Ti6CrSn2 (P-62m)
functional: r²SCAN
ΔE$_{f}$: -0.22 eV per atom

AlFe$_{7}$ZnZr$_{3}$ (No. 160)
functional: r²SCAN
ΔE$_{f}$: -0.18 eV per atom

La3CoSn (P-1)
functional: r²SCAN
ΔE$_{f}$: -0.42 eV per atom

AlCa$_{4}$Ga$_{2}$ (No. 166)
functional: r²SCAN
ΔE$_{f}$: -0.33 eV per atom

CoPt$_{2}$Zn (No. 139)
functional: r²SCAN
ΔE$_{f}$: -0.36 eV per atom

K2TcBr4Cl2 (C2/m)
functional: r²SCAN+rVV10
ΔE$_{f}$: -1.42 eV per atom

AlGaSr$_{2}$ (No. 11)
functional: r²SCAN
ΔE$_{f}$: -0.35 eV per atom

Al$_{2}$BaPdPt (No. 129)
functional: r²SCAN
ΔE$_{f}$: -0.85 eV per atom

AsBNb$_{2}$ (No. 194)
functional: r²SCAN
ΔE$_{f}$: -0.80 eV per atom

In$_{5}$Pt (No. 11)
functional: r²SCAN
ΔE$_{f}$: -0.26 eV per atom

HoPS$_{4}$ (holmium thiophosphate) (No. 142)
functional: r²SCAN
ΔE$_{f}$: -1.21 eV per atom

PtRh$_{2}$Te$_{6}$ (No. 162)
functional: r²SCAN+rVV10
ΔE$_{f}$: -0.46 eV per atom

La4SnSb2Te (I-4m2)
functional: r²SCAN+rVV10
ΔE$_{f}$: -1.48 eV per atom

InSc$_{3}$Sn$_{2}$ (No. 15)
functional: r²SCAN
ΔE$_{f}$: -0.56 eV per atom

CaCdF$_{6}$Sn (No. 149)
functional: r²SCAN
ΔE$_{f}$: -2.92 eV per atom

Cs$_{2}$H$_{4}$O$_{20}$P$_{6}$U$_{3}$ (No. 12)
functional: r²SCAN+U
ΔE$_{f}$: -2.55 eV per atom

bixbyite-type promethium sesquioxide
functional: r²SCAN
ΔE$_{f}$: -3.67 eV per atom

NpIr5P2 (Immm)
functional: r²SCAN
ΔE$_{f}$: -0.70 eV per atom

GaO$_{8}$Se$_{2}$Tl (No. 12)
functional: r²SCAN
ΔE$_{f}$: -1.03 eV per atom

BaCsF$_{6}$Rh (No. 216)
functional: r²SCAN
ΔE$_{f}$: -2.91 eV per atom

Ga$_{2}$Rh$_{3}$Ti$_{3}$ (No. 160)
functional: r²SCAN
ΔE$_{f}$: -0.81 eV per atom

F$_{2}$GeMn$_{2}$Te$_{2}$ (No. 115)
functional: r²SCAN
ΔE$_{f}$: -1.17 eV per atom

PdS$_{2}$Se$_{3}$Y$_{6}$ (No. 12)
functional: r²SCAN
ΔE$_{f}$: -1.91 eV per atom

C$_{14}$H$_{32}$MgN$_{10}$O$_{16}$ (No. 2)
functional: r²SCAN+rVV10
ΔE$_{f}$: -0.65 eV per atom

FeO$_{6}$PtSn (No. 102)
functional: r²SCAN+U
ΔE$_{f}$: -1.32 eV per atom

CuKSe (No. 63)
functional: r²SCAN+rVV10
ΔE$_{f}$: -0.78 eV per atom

LaRu2B6 (Immm)
functional: r²SCAN
ΔE$_{f}$: -0.46 eV per atom

NaNiFeF6 (P-31c)
functional: r²SCAN+U
ΔE$_{f}$: -2.62 eV per atom

HfV8W3 (P3m1)
functional: r²SCAN
ΔE$_{f}$: -0.04 eV per atom

AsMgMn (No. 129)
functional: r²SCAN
ΔE$_{f}$: -0.49 eV per atom

Cl$_{6}$KNbTl (No. 163)
functional: r²SCAN+rVV10
ΔE$_{f}$: -1.66 eV per atom

As$_{2}$NiSc (No. 139)
functional: r²SCAN
ΔE$_{f}$: -0.81 eV per atom